First-principles data

triclinic K₂In₂IBr₅ (space group P1)
functional: PET-OMAD-S+D3(BJ) (machine-learned potential)
remark: doubtful: it relaxed to a cell whose proportions differ from the given one's by over 8%
polycrystalline transverse sound velocity: 1.138 km/s
Debye temperature Θ_D from the average sound velocity: 117.9 K

Ba2HfZrO6 (space group Fm-3m)
functional: PET-OMat-S (machine-learned potential)
average volume per atom: 15.0 Å³ per atom

W3Mo (space group P4/mmm), neutral C interstitial, 32-atom cell, from the pure elements
functional: r2SCAN
defect formation enthalpy ΔH_f: 1.97 eV

In5PAs4 (space group I4/mmm), (100) surface, 7.9 Å film
functional: WC
work function: 4.71 eV

wurtzite-stannite copper zinc tin sulphide
functional: r2SCAN
lattice parameter a: 7.606 Å
length of lattice vector b: 6.615 Å
cell length c: 6.305 Å

cubic FeCo₂Ga intermetallic (space group Fm-3m), point defect Ir_Ga, substituted fraction x = 1/8
functional: r2SCAN+rVV10
energy of substitution: 0.73 eV

Ti2NbAl5 (space group I4/mmm), (100) surface, 7.8 Å film
functional: HSE06
calculated E_gap: 0.00 eV

monoclinic calcium platinum phosphide (CaPt₃P) (space group Pm), neutral point defect V_Ca, 30-atom host supercell, chemical potentials taken from the elemental phases
functional: vdW-DF3-opt1
remark: doubtful: it includes the strain energy of another functional's geometry
defect formation enthalpy ΔH_f: 3.84 eV

orthorhombic ZrCuSn intermetallic (space group Pnma), (010) surface, 8.6 Å thick
functional: optB86b-vdW
work function: 4.34 eV

BaSr2Zn, (110) film, about 8 Å thick (on the ordered crystal's own axes), with La for the outermost Ba
functional: HSE06
work function: 2.69 eV

iridium telluride (IrTe₅), thin film exposing the (010) face, ca. 8 Å thick
functional: LDA
mean density of states in a window of roughly ±0.2 eV centred on E_F: 0.588 states/eV per atom

cubic zirconium aluminum oxide (Zr₃Al₂O) (space group P4₁32)
functional: SevenNet-0 (machine-learned potential)
arithmetic mean of the Voigt and Reuss shear moduli: 53.06 GPa
Young's modulus (Voigt–Reuss–Hill average): 142.9 GPa
elastic stiffness coefficient c11: 220.6 GPa
elastic stiffness coefficient c12: 122.0 GPa
elastic stiffness coefficient c44: 55.71 GPa
polycrystalline Poisson's ratio ν (Hill average): 0.346

orthorhombic molybdenum platinum germanide (MoPt₂Ge₃) (space group Pmc2₁)
functional: PET-MAD-S 1.6 (machine-learned potential)
remark: without LO-TO splitting
top zone-centre optical mode: 261 cm⁻¹

tetragonal VGe₂ (vanadium digermanide) (space group I4/mmm), (100) surface, 4.9 Å thick
functional: PBEsol
specific surface energy: 1.80 J m⁻²

(10-10)-oriented hexagonal TiPo surface (space group P6₃/mmc), 12.9 Å thick
functional: HSE06
remark: doubtful: it includes the strain energy of another functional's geometry
specific surface energy: -0.25 J m⁻²

tetragonal W₂Al₅ intermetallic (space group P4/mbm), (100) surface, 18.2 Å thick
functional: vdW-DF-cx
work function: 4.33 eV

triclinic Cu₃V₂O₈ (copper(II) orthovanadate) (space group P-1), point defect Hf_V, substituted fraction x = 1/4
functional: r2SCAN
remark: doubtful: two programs disagree under PBEsol
net spin magnetization integrated over the cell: 5 μ_B

monoclinic Ni₃Al₈ intermetallic (space group C2/m), neutral point defect V_Al (site 4 of 4), 33-site supercell, μ_Al at the Al-rich limit
functional: HSE06
remark: doubtful: it includes the strain energy of another functional's geometry
defect formation enthalpy ΔH_f: -0.17 eV

tetragonal MnFe₂PdNi₂ intermetallic (space group P4/mmm), (110) surface, 3.7 Å thick
functional: HSE06
work function: 4.28 eV

triclinic ZnN<sub>6</sub> (space group P1), boron replacing zinc, sublattice concentration 1/4
functional: HSE06
calculated largest energy gap near the Fermi level: 2.779 eV
calculated highest occupied to lowest unoccupied eigenvalue gap: 2.779 eV
net spin magnetization integrated over the cell: 1 μ_B
maximum spin magnetic moment on a single atom: 0.274 μ_B

tetragonal Ta₃Mn intermetallic (space group P4/mmm)
functional: HSE06
mean density of states in a window of roughly ±0.2 eV centred on E_F: 0.483 states/eV per atom
Fermi velocity averaged over the Fermi surface: 6.931 10⁵ m/s

monoclinic Mg₂C₃ (dimagnesium tricarbide) (space group C2/m)
functional: HSE06
minimum distance between any two atoms: 1.318 Å

tetragonal Ti₃Ru intermetallic (space group P4/mmm), point defect Ta_Ti (14-fold site), substituted fraction x = 1/24
functional: r2SCAN+SOC
energy of substitution: -0.07 eV

Zr3Pt4 (space group R-3)
functional: r2SCAN
lattice parameter a: 12.61 Å
cell length c: 5.552 Å

orthorhombic hafnium indium boride (Hf₂InB₂) (space group Cmmm)
functional: PBEsol
remark: without LO-TO splitting
top zone-centre optical mode: 952 cm⁻¹

monoclinic TiGe₂ (titanium digermanide) (space group P2₁/m)
functional: r2SCAN
arithmetic mean of the Voigt and Reuss shear moduli: 80.12 GPa
Young's modulus (Voigt–Reuss–Hill average): 195.2 GPa
polycrystalline Poisson's ratio ν (Hill average): 0.218
polycrystalline longitudinal sound velocity: 5.782 km/s
polycrystalline transverse sound velocity: 3.470 km/s
Debye temperature Θ_D from the average sound velocity: 452.9 K

La2Zr2O5Te2 (space group I4/mmm), neutral O vacancy (4-fold site), 33-atom cell, from the pure elements
functional: PBEsol
defect formation enthalpy ΔH_f: 6.33 eV

NbCrPt6 (space group P4/mmm), neutral H interstitial, 32-atom cell
functional: r2SCAN
mean density of states in a window of roughly ±0.4 eV centred on E_F: 0.640 states/eV per atom
near-E_F spin polarization: 46.12 %
net spin magnetization integrated over the cell: 15.29 μ_B
maximum spin magnetic moment on a single atom: 3.577 μ_B

MgCdCoAs2O8 (space group P1)
functional: PBEsol
maximum spin magnetic moment on a single atom: 2.571 μ_B

2H-NbS2 (space group P63/mmc), V substituting for Nb, 1 in 8
functional: rVV10
mean density of states in a window of roughly ±0.4 eV centred on E_F: 0.629 states/eV per atom
near-E_F spin polarization: -5.03 %
maximum spin magnetic moment on a single atom: 1.137 μ_B

monoclinic Bi₆O₃GeS₅ (space group Cm), distant dopant pair
functional: BEEF-vdW
maximum spin magnetic moment on a single atom: 0.491 μ_B

orthorhombic indium gallium arsenide (InGa₂As₃) (space group C222₁)
functional: HSE06
average volume per atom: 24.7 Å³ per atom